1. gas-phase oxidative addition NbHCp2 + H2 → NbH3Cp2: ωB97X-D3(BJ) Hirshfeld partial charge on the Nb atom of the first reactant 0.39 e, d(H–H) of the reacting bond in the second reactant 0.76 Å, MBO(H–H) for the reacting bond in the second reactant 1.00